Formula; Symmetry; Case; Theory; Remark; Result
Y5ScN6; C2/m, #12; point defect S_N, on the 8j site with fractional coordinates 0.24, 0.34, 0.75; HSE06; -; "E(1+/0) - E_VBM 1.07 eV; E_CBM - E(1+/0) 0.00 eV"
γ-WO3; -; point defect Li_i; HSE06; -; "E(1+/0) - E_VBM 2.90 eV; E_CBM - E(1+/0) 0.00 eV"
LaGaOS2; Pbcm; F on S's site, site 4d at 0.34 0.51 0.25; HSE06; -; "E(1+/1-) - E_VBM 2.24 eV; E_CBM - E(1+/1-) 0.80 eV"
sulvanite-type Cu3TaS4; -; point defect Va_Cu; r2SCAN with HSE06 band edges; -; "E(0/1-) - E_VBM 0.21 eV; E_CBM - E(0/1-) 2.71 eV"
Tb2SiCl2; P-3m1; interstitial H; r2SCAN+rVV10 with HSE06 band edges; 4f levels left out; "E(1+/0) - E_VBM 0.18 eV; E_CBM - E(1+/0) 0.01 eV"
CaF2; Fm-3m, #225; (Y_Ca–Y_Ca) defect complex; HSE06; the host may rearrange around Y_Ca–Y_Ca(0); "E(2+/0) - E_VBM 8.08 eV; E_CBM - E(2+/0) 1.38 eV"
alpha-quartz GeO2; P3121; Al on Ge's site next to Y on Ge's site; PBE0; "Al_Ge–Y_Ge can rearrange into a lower defect; the host may rearrange around Al_Ge–Y_Ge(+2)"; E(2+/0) - E_VBM 0.63 eV
Cu6Zn3Sn3Se4S8; Cm, #8; point defect Li_Zn, at (0.84, 0, 0.17), Wyckoff 2a; r2SCAN with HSE06 band edges; -; "E(0/1-) - E_VBM 0.05 eV; E_CBM - E(0/1-) 0.88 eV"
CaLaAgTe3; P21/m, #11; point defect Va_La; r2SCAN+rVV10 with HSE06 band edges; further charges may be stable; "E(1+/3-) - E_VBM 0.33 eV; E_CBM - E(1+/3-) 0.92 eV"
AgZn2AlTe4; I-42m, #121; point defect Mg_Al; r2SCAN+rVV10 with HSE06 band edges; -; "E(0/1-) - E_VBM 0.05 eV; E_CBM - E(0/1-) 2.03 eV"
Al5As3S3; Pmm2, #25; point defect Mn_Al, Wyckoff position 2h (0.5, 0.18, 0.5); HSE06; -; "E(0/1-) - E_VBM 0.59 eV; E_CBM - E(0/1-) 1.72 eV"
Ba4Zr3O10; I4/mmm; Al on Zr's site, site 4e at 0 0 0.14; HSE06; further charges may be stable; "E(0/1-) - E_VBM 0.82 eV; E_CBM - E(0/1-) 3.86 eV"
NbRhGe; F-43m, #216; point defect Va_Nb; HSE06; -; "E(1+/1-) - E_VBM 0.92 eV; E_CBM - E(1+/1-) 0.42 eV; E(1-/2-) - E_VBM 0.95 eV; E_CBM - E(1-/2-) 0.39 eV; E(2-/3-) - E_VBM 1.13 eV; E_CBM - E(2-/3-) 0.22 eV"
LaAs2; Cc, #9; point defect H_i; HSE06; -; "E(1+/1-) - E_VBM 0.93 eV; E_CBM - E(1+/1-) 0.12 eV"
CsAg5Te3; P42/mnm; Nd on Ag's site, site 4g at 0.18 0.82 0; HSE06; "further charges may be stable; 4f levels left out"; "E(2+/1+) - E_VBM 0.48 eV; E_CBM - E(2+/1+) 0.05 eV; E(1+/0) - E_VBM 0.51 eV; E_CBM - E(1+/0) 0.01 eV"
TlDySe2; R-3m; Tl on Se's site; r2SCAN+rVV10 with HSE06 band edges; "further charges may be stable; 4f levels left out"; "E(3+/2+) - E_VBM 0.15 eV; E_CBM - E(3+/2+) 1.55 eV; E(2+/1+) - E_VBM 0.30 eV; E_CBM - E(2+/1+) 1.40 eV; E(1+/0) - E_VBM 0.46 eV; E_CBM - E(1+/0) 1.24 eV"
HgCd3S4; P-43m, #215; point defect S_Hg; r2SCAN+rVV10 with HSE06 band edges; -; "E(1-/2-) - E_VBM 1.57 eV; E_CBM - E(1-/2-) 0.09 eV"
MgSnN2; I-42d, #122; point defect O_N; HSE06; -; "E(1+/0) - E_VBM 2.15 eV; E_CBM - E(1+/0) 0.03 eV"
Bi6SeO12; R-3, #148; point defect O_i; r2SCAN with HSE06 band edges; further charges may be stable; "E(2+/0) - E_VBM 0.76 eV; E_CBM - E(2+/0) 2.27 eV; E(0/1-) - E_VBM 1.13 eV; E_CBM - E(0/1-) 1.89 eV; E(1-/2-) - E_VBM 1.97 eV; E_CBM - E(1-/2-) 1.05 eV"
cubic Y2O3; Ia-3, #206; (Si_Y–H_i) defect complex; PBE0; -; E(2+/0) - E_VBM 3.95 eV
Th2Se5; Pbcn, #60; point defect As_Se, 8d site (0.13, 0.39, 0.12); HSE06; -; "E(0/1-) - E_VBM 0.00 eV; E_CBM - E(0/1-) 1.36 eV"
SrVO2(SeO3)F; Pbca, #61; point defect Ni_V; DD-RSH-CAM; -; "E(2+/1+) - E_VBM 1.34 eV; E_CBM - E(2+/1+) 5.01 eV; E(1+/0) - E_VBM 2.19 eV; E_CBM - E(1+/0) 4.16 eV; E(0/2-) - E_VBM 4.23 eV; E_CBM - E(0/2-) 2.11 eV"
4H-SiC; P63mc; interstitial H next to interstitial N; r2SCAN; -; E(1+/0) - E_VBM 0.31 eV
SrCa3Te4; Cmmm; interstitial Te; HSE06; -; "E(1+/0) - E_VBM 0.15 eV; E_CBM - E(1+/0) 2.16 eV"
C; Fd-3m; Bi on C's site; HSE06; -; "E(1+/0) - E_VBM 4.58 eV; E_CBM - E(1+/0) 0.72 eV"
Mg2SnGeP4; I-4, #82; point defect Sb_Ge; r2SCAN with HSE06 band edges; -; "E(1+/0) - E_VBM 1.63 eV; E_CBM - E(1+/0) 0.65 eV; E(0/1-) - E_VBM 2.00 eV; E_CBM - E(0/1-) 0.27 eV"
theta-Al2O3; -; (F_O–Ga_Al) defect complex; r2SCAN; -; E(1+/1-) - E_VBM 4.35 eV
BaSrCu2Se2F2; P4mm; V on Cu's site; r2SCAN with HSE06 band edges; -; "E(2+/1+) - E_VBM 0.63 eV; E_CBM - E(2+/1+) 1.90 eV; E(1+/0) - E_VBM 1.57 eV; E_CBM - E(1+/0) 0.96 eV; E(0/1-) - E_VBM 1.94 eV; E_CBM - E(0/1-) 0.59 eV"
ErMoO4Cl; C2/m, #12; point defect Cr_Mo; r2SCAN with HSE06 band edges; "further charges may be stable; 4f levels left out"; "E(0/1-) - E_VBM 2.46 eV; E_CBM - E(0/1-) 1.30 eV; E(1-/2-) - E_VBM 3.26 eV; E_CBM - E(1-/2-) 0.50 eV"
Sm3Au3Bi4; I-43d, #220; point defect Au_i; HSE06; 4f levels left out; "E(1+/0) - E_VBM 0.77 eV; E_CBM - E(1+/0) 0.00 eV"
double perovskite Sr2ScSbO6; P21/c, #14; point defect Li_Sr; r2SCAN with HSE06 band edges; -; "E(0/1-) - E_VBM 0.91 eV; E_CBM - E(0/1-) 4.80 eV"
AcSF; P4/nmm; Cl on S's site; HSE06; -; "E(1+/0) - E_VBM 2.89 eV; E_CBM - E(1+/0) 0.02 eV"